Calculated properties

monoclinic Si5S6 [C2/m, monoclinic] (uniaxial [100] strain of -0.8%) was studied in GGA-PBEsol, where its density of states within about 0.4 eV of the Fermi level equals 0.282 states/eV per atom, its energy relative to the unstrained cell equals 0.388 meV/atom and its uniaxial stress, positive in tension equals -0.826 GPa. Within TM, hexagonal titanium aluminium carbide 312 (Ti3AlC2) [P63/mmc, hexagonal] ((11-20)-plane biaxial strain: -2%) is found to have a density of states within about 0.4 eV of the Fermi level of 0.306 states/eV per atom, an energy relative to the unstrained cell of 13.32 meV/atom and a mean in-plane stress, positive in tension of -8.344 GPa. Within vdW-DF2, monoclinic PbLaAgSe3 [P21/m, monoclinic] is found to have an onset of strong absorption (10 per μm) of 2.084 eV, a reflectance at 589 nm of 40.08 %, a refractive index at 589 nm of 4.388, an extinction coefficient at 589 nm of 0.510, a refractive index at 193 nm of 1.358 and an extinction coefficient at 193 nm of 1.747. Within HSE, tetragonal Co2NiPd [P4/nmm, tetragonal] (lattice fixed to that of Co2PtPd) is found to have a theoretical band gap of 0.00 eV. Within r²SCAN, tetragonal HfIrSb [P42/mmc, tetragonal] is found to have a density of 12.76 g/cm³ and a mean distance to the nearest neighbour of 2.752 Å. Within vdW-DF3-opt2, tetragonal Sc2TiCu [P4/mmm, tetragonal] is found to have a density of states within about 0.2 eV of the Fermi level of 1.107 states/eV per atom and a mean Fermi velocity of 2.516 10⁵ m/s. Within EAM (force field), AgPtCu2 [P2/c] (+2% biaxial strain in the (001) plane) is found to have a volume of 14.0 Å³ per atom. Within rev-vdW-DF2, monoclinic In5BiS9 [Cm, monoclinic] is found to have a formation energy of -0.62 eV per atom. Within HISS, tetragonal MnCoSn [I4mm, tetragonal] (remark: doubtful) is found to have a lowest optical phonon at the zone centre (negative if imaginary) of 113.7 cm⁻¹. tetragonal Ba2CuSi2O7 [P-421m, tetragonal] (pressure: 4 GPa) was studied in r²SCAN, where its largest spin moment on one atom equals 0.700 μB. Within GGA-PBEsol, tetragonal Sr3Pb5O8 [I4mm, tetragonal] is found to have a median energy of the optical transitions of 4.742 eV. half-Heusler NbIrGe [F-43m] was studied in RPA@r2SCAN, where its formation energy equals -0.63 eV per atom.